crystal, symmetry, method, remark, result
LiAgTa₂O₆, R3, vdW-DF-cx, doubtful, hole mass (harmonic mean over directions) 1.911 m_e
C₂SbO₃, C2/m, OFR2, -, hole mass (harmonic mean over directions) 0.743 m_e
LuH₂Br, R-3m, LDA, -, hole mass (harmonic mean over directions) 0.164 m_e
K₂MoF₅, P4/mmm, r²SCAN+SOC, not the ground state; doubtful, hole mass (harmonic mean over directions) 2.708 m_e
AgTaCl₆, R-3, PBEsol+SOC, doubtful, hole mass (harmonic mean over directions) 2.620 m_e
Sn₃S₂Se₄, Cm, rVV10, -, hole mass (harmonic mean over directions) 0.591 m_e; shear modulus (Hill average) 17.76 GPa; Young's modulus (Hill average) 45.56 GPa; Poisson's ratio (Hill average) 0.282
ScCu2YO4, P-3m1, r²SCAN+D3(BJ)-ATM, doubtful, hole mass (harmonic mean over directions) 4.678 m_e
Rb₂LaBiS₄, P2/m, r2SCAN, -, hole mass (harmonic mean over directions) 0.721 m_e